First-principles data

| Formula | Symmetry | System | Theory | Remark | E_vac − E_CBM (HSE06, most stable face) [eV] |
|---|---|---|---|---|---|
| monoclinic TiDyO3Cl | C2/m, monoclinic | (001) surface | HSE06, with the vacuum from r2SCAN+rVV10 | 4f levels left out | 3.54 |